{"formula": "spinel Co2NiS4", "xc": "r2SCAN", "atomic volume [A^3/atom]": 14.4}
{"formula": "KSiON", "sg": "Cmce", "xc": "HSE06", "calculated direct band gap [eV]": 4.37}
{"formula": "V7ZnO16", "sg": "No. 6", "xc": "r2SCAN", "calculated band gap [eV]": 0.00}
{"formula": "CuK5O2Se", "sg": "No. 123", "xc": "HSEsol", "calculated band gap [eV]": 2.62}
{"formula": "LaSi", "sg": "No. 63", "case": "(0 1 0)-oriented surface", "xc": "r2SCAN", "r2SCAN E_ads(N2, molecular) [eV]": -0.85}
{"formula": "Hf9Al2CdPbN6", "sg": "No. 156", "xc": "PBEsol", "incompressibility [GPa]": 160}
{"formula": "TiGd2O5", "sg": "No. 62", "case": "neutral titanium vacancy", "xc": "r2SCAN", "vacancy-induced change in total magnetic moment [Bohr magnetons]": 2}
{"formula": "Cs2GeTe3", "sg": "C2/m", "xc": "r2SCAN", "mass per unit volume [g cm⁻³]": 4.07, "energy above the lowest-energy combination of other phases [meV/atom]": 65, "cohesive energy Ec [eV/atom]": 2.77}
{"formula": "NiPrGe3", "sg": "No. 107", "xc": "LDA", "G [GPa]": 51, "elastic modulus [GPa]": 132}
{"formula": "GaBeCuSe3", "sg": "No. 9", "case": "(0 1 0)-oriented surface, slab: large", "xc": "the study of adsorption in HSE06 (starting from r²SCAN+rVV10's structures)", "ΔE_ads(CO) at the HSE06 level [eV]": -0.56}
{"formula": "Ta10BaS4", "sg": "No. 123", "xc": "r2SCAN", "atomic volume [A^3/atom]": 19.5}
{"formula": "NbCrInO7", "sg": "No. 147", "case": "(0001)-oriented surface", "xc": "r²SCAN+rVV10", "ionisation potential from a semi-local functional [eV]": 9.27, "semi-local DFT electron affinity (EA) [eV]": 6.97}
{"formula": "VK3O4", "sg": "No. 198", "xc": "r²SCAN+U", "magnetic moment [μ_B/atom]": 0.00}
{"formula": "NiIr3Zn4", "sg": "Im-3m", "case": "(321) surface", "xc": "r2SCAN", "surface energy γ [J/m^2]": 2.12}
{"formula": "Ru4WZrSc2", "sg": "No. 166", "case": "(01-18)-oriented surface", "xc": "r2SCAN", "surface energy γ [J/m^2]": 2.38}
{"formula": "PdBaC8", "sg": "No. 25", "xc": "r²SCAN+rVV10", "magnetic moment [μ_B/atom]": 0.00}
{"formula": "MoSc2Si2", "sg": "No. 71", "xc": "r2SCAN", "atomic volume [A^3/atom]": 17.3}
{"formula": "GaC5NH5I3", "sg": "No. 2", "case": "substitutional zinc on the gallium site", "xc": "r²SCAN+rVV10, against HSE06's band edges", "distance of the deepest charge transition level from the closer band edge [eV]": 1.23, "position of the defect's donor level below E_CBM [eV]": 3.65, "acceptor transition level relative to the valence band maximum [eV]": 1.23, "classical barrier for nonradiative carrier capture [eV]": 0.99, "peak position of the acceptor luminescence band [eV]": 1.81}
{"formula": "Sc2CCl2", "sg": "No. 166", "xc": "r²SCAN+rVV10", "mass per unit volume [g cm⁻³]": 3.19, "energy above the lowest-energy combination of other phases [meV/atom]": -58, "cohesive energy Ec [eV/atom]": 5.63}
{"formula": "Al2MgSiC3", "sg": "No. 31", "xc": "r2SCAN", "mass per unit volume [g cm⁻³]": 3.08, "energy above the lowest-energy combination of other phases [meV/atom]": 58, "cohesive energy Ec [eV/atom]": 5.37}
{"formula": "CuAs2O4", "sg": "No. 135", "xc": "r²SCAN+U+rVV10", "r2SCAN+U full-QHA orientation-averaged linear expansion coefficient αL(300 K) [ppm/K]": 14.2, "proportion of the positive part of the thermal expansion coefficient α at room temperature cancelled by phonons with Grüneisen parameter γ < 0, from r2SCAN with a Hubbard U correction [%]": 4, "lowest principal coefficient of thermal expansion at room temperature from r2SCAN+U [ppm/K]": -0.8, "r2SCAN+U maximum principal thermal expansivity at room temperature [ppm/K]": 19.0}
{"formula": "MoTe5O18", "sg": "No. 4", "xc": "HSE06", "calculated direct band gap [eV]": 3.09, "calculated energy gap including spin-orbit interaction [eV]": 3.02}
{"formula": "MgCd2ZnS4", "sg": "I-42m", "xc": "DD-r²SCANH with spin-orbit coupling", "calculated band gap [eV]": 3.51}
{"formula": "monoclinic AlNbO4", "sg": "C2/m", "case": "(110) surface", "xc": "r2SCAN", "surface energy γ [J/m^2]": 0.98}